Computed values

formula, symmetry, case, method, remark, result, experiment
ScHfSb, "P4/nmm, No. 129", -, DFT (r2SCAN), -, formation energy -0.76 eV/atom, -
Tl2Ga2Se3S, C2/c, -, DFT (r2SCAN), -, formation energy -0.71 eV/atom, -
AuGe2, Cmcm, -, DFT (r2SCAN), -, density 8.74 g/cm³; energy above competing phases 89 meV/atom; cohesive energy 3.64 eV/atom; states at Fermi level 0.21 per eV per atom, -
K2Hf3Pd9As3P4, "Pm, No. 6", -, r²SCAN+rVV10, -, density 8.99 g/cm³; energy above competing phases 28 meV/atom; cohesive energy 4.82 eV/atom; states at Fermi level 0.40 per eV per atom, -
Li3InGeSe5, "Pna2_1, No. 33", -, DFT (r2SCAN), -, magnetic moment 0.00 μB/atom, -
CoRuP2, Pmn21, -, DFT (r2SCAN), -, volume 12.5 Å³/atom, -
Sn2Se3, "Pnma, No. 62", -, r²SCAN+rVV10, -, formation energy -0.43 eV/atom, -
Ba3Au3C16, Pmm2, -, r²SCAN+rVV10, -, volume 14.6 Å³/atom, -
Cs6SnO, "R3m, No. 160", -, r²SCAN+rVV10, the magnetic order is undecided, largest atomic moment 0.74 μB; magnetisation 0.05 T; size of the spin polarisation at Fermi level 72 %; lead of parallel spins over the best other order 3 meV per magnetic atom, -
BaY4Sn4Se, "Pmmn, No. 59", spin-unpolarized, r²SCAN+rVV10, -, volume 28.8 Å³/atom, -
IrTl, "P4/mmm, No. 123", -, r²SCAN+rVV10, -, magnetic moment 0.00 μB/atom, -
Hf2NiAl3, "R-3m, No. 166", -, DFT (r2SCAN), -, largest atomic moment 0.39 μB; magnetisation 0.00 T; size of the spin polarisation at Fermi level 0.00 %; lead of parallel spins over the best other order -12 meV per magnetic atom, -
half-Heusler YPdSb, -, -, r²SCAN+rVV10, -, magnetic moment 0.00 μB/atom, -
Sr7Pd5Pt12, "P-43m, No. 215", neutral vacant Pd site, DFT (r2SCAN), -, change of the net moment by a vacancy 0.00 μB, -
GeSi7, P63mc, -, "the study of doping limits (r²SCAN, against HSE06's band edges)", -, p-type doping limit above the valence-band top -1.35 eV; n-type doping limit below the conduction-band bottom -1.28 eV, -
BiScO4, "P4/m, No. 83", -, DFT (r2SCAN), -, formation energy -2.04 eV/atom, -
TiW4N6, "C222_1, No. 20", -, DFT (r2SCAN), -, volume 10.5 Å³/atom, -
Ca3AuSi4, P-6, -, DFT (r2SCAN), -, bulk modulus 57 GPa, -
Cu7Ge2, "C2/m, No. 12", (11-3) surface, the study of adsorption in HSE06+D4 (starting from r²SCAN's structures), -, adsorption energy of H by HSE06+D4 -0.41 eV; adsorption energy of S by HSE06+D4 -1.23 eV; adsorption energy of H less that of S by HSE06+D4 0.82 eV, -
GeTe2, "I-42d, No. 122", -, hybrid DFT (HSE06), -, calculated band gap 0.79 eV, "GeTe2 (phase not stated): optical gap 0.84 eV (film, annealed at 80 °C, partly crystallised, Tauc plot)"
UMn2Si2, "I4/mmm, No. 139", -, DFT (r2SCAN), -, formation energy -0.47 eV/atom, -
RbIn8As7Te2, "P-4m2, No. 115", -, hybrid DFT (HSE06), -, calculated least direct gap 0.49 eV; calculated band gap with spin-orbit coupling 0.41 eV, -
AlAsO4, "P-1, No. 2", -, DD-RSH-CAM with spin-orbit coupling, -, calculated excess of the least direct gap over the band gap by DD-RSH-CAM 0.06 eV, -
antiperovskite Ca3SnO, Pm-3m, -, DFT (r2SCAN), -, shear modulus 52 GPa; Young's modulus 121 GPa, -
Lu8Al4C9, "P2/m, No. 10", He in an interstitial position, DFT (r2SCAN), -, change of the cell's net moment with one He atom added -0.43 μB, -
WRu2Ir, "Ama2, No. 40", (010) surface, DFT (r2SCAN), -, surface energy 2.93 J/m2, -
La2Mo2O7, Pnnm, -, r²SCAN+U, -, shear modulus 68 GPa; Young's modulus 174 GPa, -
Ca2LaYGa2O8, "Pmc2_1, No. 26", -, DFT (r2SCAN), -, bulk modulus 121 GPa, -
Si2OTeF4, "Cmcm, No. 63", -, r²SCAN+rVV10, -, calculated band gap 3.76 eV, -
Sr3Mg2As2Se2, R-3m, (10-17) surface, r²SCAN+rVV10, -, ionization potential 4.10 eV, -
Li3CuHgZnSnSiS8, "P1, No. 1", -, DFT (r2SCAN), -, bulk modulus 49 GPa, -
CsK5B12O20Br2, "Pm, No. 6", -, PBE0, -, formation energy -2.45 eV/atom, -